| Crystal | Space group | Method | Debye temperature (elastic) [K] |
|---|---|---|---|
| BiInS₃ | R-3 | PBEsol | 216.9 |